crystal & symmetry & case & functional & remark & result \\
\hline
(0001)-oriented LaF$_3$ surface & - & ligand transfer F* + TiBr4 → Br* + TiFBr3, which hands Br to a top La atom (originally bonded to 9 F), surface unit cell of 1.33 nm² & HSE06-D3(BJ)//r2SCAN+rVV10 & not checked against measurements & E$_{ads}$ before reaction (negative = bound) -1.53 eV \\
Rh substituted for one Ta atom 3.3 Å beneath the N-terminated (10-11) surface of ε-TaN & - & - & r2SCAN+rVV10 on rescaled rev-vdW-DF2 geometries & the same calculation in rev-vdW-DF2 missed its lab check on pure metals & substitutional energy of Rh at the Ta site (μ_Rh and μ_Ta from the pure solids) 3.27 eV \\
rock salt PbSe & - & substitutional gallium on the lead site, using elemental reference phases for the atomic chemical potentials & HSE06 & not checked against measurements & defect formation energy at mid-gap 0.54 eV; stable charge state q at midgap E$_F$ 1 e; charge-state +1 formation energy (E$_F$ at the VB maximum) 0.18 eV; charge-state -1 formation energy (E$_F$ at the VB maximum) 1.14 eV \\
single Ru adatom at a square-microfacet (A-type) step on the Au(111) surface & - & - & transition-state theory on r2SCAN+rVV10 & this method missed its lab check on barriers; the adatom is metastable, as it's lower once it enters or rearranges the surface & edge-diffusion jump rate per path along the base of the step at 25 °C 57 s⁻¹; edge-diffusion jump rate per path along the base of the step at 100 °C 8700 s⁻¹; edge-diffusion jump rate per path along the base of the step at 250 °C 2.7e+06 s⁻¹; edge-diffusion jump rate per path along the base of the step at 400 °C 6.4e+07 s⁻¹ \\
reaction of H$_3$PO$_4$ with WO$_2$(OH)–OWO$_2$OH (model compound for WO$_3$) that cleaves the W–O linkage in aqueous solution & - & 6 additional explicit water molecules, 1 M etchant, pathway in which the metal first binds the incoming group & PBE0-D3(BJ)/SMD//B3LYP-D4 & this method missed its lab check; the vibrations don't confirm a saddle; the metal has fewer neighbors than in many solids, so may react far more easily than its film; the metal may hold too few waters; ωB97M-V's barriers on metals are below measured ones; forms with a further bridge, which can be much lower, were left out & Gibbs free energy barrier at 25 °C (largest rise from the reactants or any preceding minimum) 37.3 kJ/mol; log₁₀(k$_{TST}$/s⁻¹) per bond (25 °C, [etchant] = 1 M) 6.3 \\
monolayer MoSe2 & - & etch step F2(g) → 2 F (together on 1 Se) (F2 breaking its F-F bond), 1.51 nm² cell & r2SCAN+rVV10 & - & vibrational zero-point correction to the product energy with respect to the infinitely separated reactants 0.03 eV \\
supported Co_2 cluster on bare m-WO$_3$(001) & - & most stable configuration found, no reaction with the surface & rev-vdW-DF2 & the same calculation in r2SCAN+rVV10 missed its lab check; may include a change of the surface itself; an atom lies within the surface & cluster binding energy per atom vs. separated adatoms on the surface (positive = bound) -0.01 eV; detachment energy of one atom to an isolated adatom -0.02 eV \\
amorphous In-Ga-O with In:Ga = 1:1 & - & O atom (neighbours Ga at 1.86 Å (which has 4 O), In at 2.19 Å (5 O), In at 2.21 Å (6 O), In at 2.45 Å (6 O); 2.72 Å from the defect) at interstitial H (charge -1; as H on metal; nearest metals In at 1.8 Å, In at 2.1 Å, In at 3.1 Å, Ga at 3.3 Å and Ga at 3.3 Å) & r2SCAN & not checked against measurements; a learned potential made the glass; usually not the lowest form at this charge; includes a lasting rearrangement of the glass; without the cell's charged background, about 0.2 eV higher per unit of positive charge; with the core hole its sign may differ & initial-state oxygen 1s core-electron binding energy minus its mean value in the film without defects 0.11 eV; initial-state contribution to the O 1s binding energy shift, referenced to the same atom with no defect present 0.23 eV \\
elementary step RuH$_2$(PF$_3$)$_4$* ⟶ RuH$_2$(PF$_3$)$_3$* + PF$_3$* on RuAl(100) (Al termination) precovered with 4.3 C$_2$H$_5$/nm² & - & 1.61 nm² surface supercell & harmonic transition-state theory on optB88-vdW//rev-vdW-DF2 & the same calculation in rev-vdW-DF2 missed its lab check on clean surfaces' barriers; the barrier may be too high, as the path starts above the reactants' lowest state; may be too fast, as any rise to the separated fragments isn't counted & log10(reaction probability per collision from the gas) at 300 °C, site blocking by the layer ignored -10.8 \\
bare wurtzite ZnO(10-10) & - & reaction SiCl3* → SiCl2* + Cl* (further dissociation; following Si2Cl6 → SiCl3* + SiCl3*; the grafted Si is bonded to one O of the surface; SiCl3 = trichlorosilyl), 1.34 nm² cell & r2SCAN+rVV10 & - & ZPVE correction to the activation barrier -0.02 eV; ZPE correction to the reaction energy -0.01 eV \\
first transition state in the aqueous cleavage of the Si-O bond of Si(OSiH3)(OH)2-OH (a cluster model of SiO2) by two HF & - & 3 further explicit waters, etchant at 1 mol/L, its parts already together, associative path; at this point: Si-F forms and H transfer & ωB97M-V/SMD//B3LYP-D4 & - & Si-O Wiberg bond order (bond to the leaving group) 0.75; net atomic charge of the silicon centre from intrinsic atomic orbitals 1.91 e; IAO atomic charge on the departing O atom -0.91 e; Wiberg bond index (WBI) for the incipient Si–F bond 0.23 \\
bare tetragonal SrTiO3(001), TiO2-ended & - & ordered monolayer of the sulfonic acid C6H6O3S (R-SO3H → RSO3* + H*, R = phenyl, H* on a surface anion) & r2SCAN+rVV10 on rev-vdW-DF2 geometries & this kind of calculation missed its lab check & packing density with the lowest energy per molecule among 2.2, 3.3 and 4.95 2.20 molecules/nm² \\
Ta diffusion along the Σ = 5 symmetrical [001] tilt boundary on the (210) plane in body-centred cubic Mo & - & - & r2SCAN & this method missed its lab check & energy of substitutional Ta relative to the lowest-energy Ta configuration there 0.00 eV; excess energy of interstitial or interstitialcy Ta over the most favorable Ta state there 2.05 eV \\
a bilayer of GaSe-type GaInSe2 (Se-In-Ga-Se from the bottom) on SnSe2 in AbC CaaC stacking & - & sites lettered from the bottom, anions in capitals, strained to a common lattice & rev-vdW-DF2 & not checked against measurements; sensitive to the choice of valence shells & energy relative to AbC AbbA stacking 87.33 meV per unit cell; interlayer gap Δz between the interfacial atomic planes 3.758 Å \\
A-La$_2$O$_3$ & - & germanium-nitrogen pair (Ge$_{\mathrm{La}}$–N$_{\mathrm{O}}$), charge +1, spin 1/2, on the O site with 4 La at a mean 2.39 Å, about C1 symmetry, nucleus: N with 1 Ge at 1.83 Å and 4 La at 2.61 to 3.26 Å, part of the defect and with the most spin & HSE06 & this charge is never the stable one; the sign means little, as η is near 1 & ¹⁴N nuclear quadrupole coupling constant 4.73 MHz; electric field gradient asymmetry parameter 0.97 \\
amorphous In-Ga-O with In:Ga = 1:2 & - & O atom (of a hydroxyl; neighbours Ga at 1.90 Å (which has 4 O), Ga at 2.15 Å (6 O), In at 2.59 Å (5 O); H at 0.986 Å; 0.99 Å from the defect) at interstitial H (charge +1; as a hydroxyl; nearest metals Ga at 2.3 Å, Ga at 2.7 Å, In at 2.7 Å, Ga at 2.8 Å and Ga at 2.9 Å) & r2SCAN & not checked against measurements; a learned potential made the glass; includes a lasting rearrangement of the glass; without the cell's charged background, about 0.2 eV higher per unit of positive charge; with the core hole its sign may differ & initial-state oxygen 1s core-electron binding energy minus its mean value in the film without defects 0.56 eV; initial-state contribution to the O 1s binding energy shift, referenced to the same atom with no defect present 0.63 eV \\
monoclinic HfO$_2$ & P2$_1$/c & niobium-zirconium pair (Nb$_{\mathrm{Hf}}$–Zr$_{\mathrm{Hf}}$), charge 0, spin 1/2, about C1 symmetry, nucleus: Hf with 7 O at 2.05 to 2.25 Å, 3.45 Å from the atom with the most spin & DD-PBE0 on HSE06 geometries & hardly checked against measurements for such a metal; the isotropic part lacks core polarization & A$_{iso}$(¹⁷⁷Hf) 7.27 MHz; ¹⁷⁷Hf anisotropic hyperfine parameter b (A∥ = a + 2b) -0.16 MHz \\
transition structure of the aqueous acid hydrolysis (H$_3$O⁺) of Si-Ge in the Si(GeH$_3$)$_3$-GeH$_3$ model cluster of SiGe & - & 3 further explicit waters, etchant at 1 mol/L, direct path with no adduct; at this point: Si-O forms, Si-Ge breaks and 2 H transfers & ωB97M-V/SMD//B3LYP-D4 & - & Si-Ge Wiberg bond order (bond to the leaving group) 0.12; net atomic charge of the silicon centre from intrinsic atomic orbitals 0.45 e; IAO atomic charge on the departing Ge atom -0.30 e; Wiberg bond index (WBI) for the incipient Si–O bond 0.53 \\
Pd$_2$Si & P-62m & Fe$_2$P structure, under uniaxial tensile stress along [0001] & PBEsol & past the first instability in r2SCAN & true stress at 42.5% elongation 26.9 GPa; true stress at 45% elongation 26.9 GPa; true stress at 47.5% elongation 26.7 GPa; true stress at 50% elongation 26.3 GPa \\
[Zn(NH$_2$OH)$_3$(H$_2$O)$_3$]2+ cation in aqueous media & - & octahedral, singlet, ligand bound by 1 O on N and 2 amine N, protonated at O on N ×2 and amine N; ligand, in any protonation state: hydroxylamine & ωB97M-V/SMD//B3LYP-D4 with no outer waters & - & net atomic charge of zinc from intrinsic atomic orbitals 1.54 e; average NH$_2$OH ligand charge (IAO) 0.08 e; IAO group charge averaged over the water ligands 0.07 e; IAO charge on the most positive H 0.435 e \\
monoclinic (P21/c) HfO2 with Si on 6.25% of the cation sites and Ti on 6.25% of the cation sites & - & stress-free, one quasi-random Hf28Si2Ti2O64 cell & r2SCAN & not checked against measurements; a more distorted form of the stress-free monoclinic phase is lower & shortest lattice parameter of the pseudocubic cell 5.069 Å; intermediate pseudocubic lattice parameter 5.098 Å; maximum pseudocubic lattice parameter 5.325 Å \\
baddeleyite (ZrO$_2$) & - & aluminum-nitrogen pair (Al$_{\mathrm{Zr}}$–N$_{\mathrm{O}}$), charge +1, spin 1/2, on the O site with 3 Zr at a mean 2.09 Å, about C1 symmetry, nucleus: Zr with 7 O at 2.01 to 2.37 Å, 2.97 Å from the atom with the most spin & DD-PBE0 on HSE06 geometries & this charge is never the stable one; the isotropic part is numerically unsure by about 3 MHz; the isotropic part lacks core polarization & a$_{iso}$(⁹¹Zr) -4.78 MHz \\
a-InGaZnO$_4$ & - & O atom (bonded to 1 In and 2 Ga; 2.56 Å from the defect) at an O vacancy holding one H (charge -1; as H on metal; the missing O was bonded to 1 In, 1 Ga and 1 Zn; nearest metals Ga at 1.7 Å, Zn at 1.7 Å, In at 2.4 Å, Ga at 2.6 Å and In at 2.9 Å) & LAK on r2SCAN geometries & such values missed their lab check; a learned potential made the glass; it may ionize in a larger cell; metals trap two of the electrons, and in HSE06 such forms are almost never as stable as charge +1 & ¹⁷O quadrupole coupling C_Q (eQV_zz/h) 5.18 MHz \\
clean Cu(100) & - & N atom (bonded to 2 C and Si, and to Cu of the surface; one of 2 alike) of intact adsorbed SiMe2(NMe2)2, θ = 0.99 nm⁻² & r2SCAN ΔSCF on r2SCAN+rVV10 geometries & not checked against measurements; the hole is probably overscreened in this small cell & E$_B$(N 1s) + Φ(adsorbate-free surface) − E$_B$(N 1s, N bonded to 2 C and Si in SiMe2(NMe2)2 gas) 0.60 eV; final-state (screening) part of the N 1s shift (relative to N bonded to 2 C and Si in gaseous SiMe2(NMe2)2, after adding the adsorbate-free surface's work function) -2.21 eV \\